DFT results

When GaB2NP2 (P3m1) is calculated with PET-MAD-S 1.6 (machine-learned potential), the lowest zone-center optical phonon frequency (negative if imaginary) is 143.1 1/cm.